Calculated properties

Ba₄BiI₅ (barium bismuth iodide) in Immm, No. 71, neutral Ba vacancy defect (Vac_Ba) (6-fold site), 30-atom host supercell
functional: DD-RSH-CAM
theoretical E_LUMO − E_HOMO: 1.292 eV
M_tot per cell: 2 Bohr magnetons
largest single-site spin moment (m_max): 0.598 Bohr magnetons

NpO₅Se, N on the O site (N_O) (site 3 of 3) in a sheet, dopant: N, 5%
functional: DFT-HSE06
theoretical E_LUMO − E_HOMO: 2.540 eV
M_tot per cell: 3 Bohr magnetons
largest single-site spin moment (m_max): 1.113 Bohr magnetons

pyrite-type O₂Pb
functional: BEEF-vdW
theoretical E_LUMO − E_HOMO: 0.000 eV

In₆AlSb₇ (indium aluminum antimonide) in Imm2, No. 44, neutral In vacancy defect (Vac_In) (site 2 of 3), 28-atom host supercell
functional: TM
theoretical E_LUMO − E_HOMO: 0.000 eV

FeAl2 in Fddd, neutral Fe vacancy, 48-atom cell
functional: EV93
theoretical E_LUMO − E_HOMO: 0.000 eV

NaAgF4 in Fmmm
functional: RS-DDH
theoretical E_LUMO − E_HOMO: 4.974 eV

stannite Cu2ZnGeSe4 in I-42m, Na substituting for Cu, 1 in 8
functional: DFT-HSE06
theoretical E_LUMO − E_HOMO: 0.939 eV

ordered In₀.₅Ga₀.₅P₀.₁₂₅Sb₀.₈₇₅ in Pm, No. 6, neutral antisite P on the Sb sublattice (P_Sb) (site 4 of 7), 32-atom host supercell
functional: DFT (LDA)
theoretical E_LUMO − E_HOMO: 0.000 eV

LaLuNb2O8 in P2, neutral Nb vacancy (6-fold site), 24-atom cell
functional: DSH
theoretical E_LUMO − E_HOMO: 0.411 eV
M_tot per cell: 5 Bohr magnetons
largest single-site spin moment (m_max): 1.310 Bohr magnetons

beta-Ga₂O₃ in C2/m, No. 12, P on the Ga site (P_Ga) (6-fold site), on 1 of 16 sublattice sites
functional: HSE12
theoretical E_LUMO − E_HOMO: 2.658 eV

tetragonal O₃SrTi in I4/mcm, No. 140, Bi on the Ti site (Bi_Ti), on 1 of 8 sublattice sites
functional: DFT-r2SCAN
theoretical E_LUMO − E_HOMO: 0.000 eV

ordered Ga₀.₅Al₀.₅Se₀.₈₇₅S₀.₁₂₅ in P3m1, No. 156, neutral Ga vacancy defect (Vac_Ga) (site 1 of 4), 48-atom host supercell
functional: rVV10
remark: doubtful: the moment doesn't fit the electron count, so bands are partly filled on this k-mesh
theoretical E_LUMO − E_HOMO: 0.000 eV